hexagonal La2O3 in P-3m1, Zn on La's site, charge -2, spin 1/2, about Cs symmetry, nucleus: La with 7 O at 2.38 to 2.74 Å, 5.51 Å from the atom with the most spin, mean of 2 alike; PBEsol on HSE06 geometries (remark: this charge is never the stable one; the isotropic part lacks core polarization); isotropic part of the ¹³⁹La hyperfine tensor: 31.2 MHz; lanthanum-139 axial hyperfine parameter b (with A∥ = a + 2b): 1.21 MHz